Simulation summary

Compound & Space group & Method & Bulk elastic modulus [GPa] \\
\hline
Ba2 Br1 K1 O6 & Fm$\bar{3}$m & LDA & 97 \\
Mg1 Sr1 & Pm$\bar{3}$m & BLYP & 19 \\